{"compound": "Nb on Hf's site in a stack of amorphous HfO2 and amorphous SiO2 between TiN(001) electrodes with 1.7 more O per nm²", "system": "2.6 Å from the electrode's outer plane at interface 1 (with the amorphous HfO2), at a site bonded to 1 N + 6 O, 8.6×10¹³ per cm²", "method": "DFT-PBEsol", "remark": "one site in one model; not checked against measurements", "formation energy at the electrode's Fermi level (against bcc Nb and hcp Hf) [eV]": 2.78}
{"compound": "yttrium on hafnium's site in a stack of monoclinic HfO₂(010) sandwiched between TiN(001) electrodes with 3.7 more oxygen atoms per nm²", "system": "2.8 Å off the electrode's outermost plane at interface 1, site: 6 O, 9.4×10¹³ per cm²", "method": "DFT-HSE06", "remark": "one site in one model; a hybrid's energy for a metal is a doubtful reference; not checked against measurements", "formation energy at the electrode's Fermi level (against hcp Y and hcp Hf) [eV]": -0.48}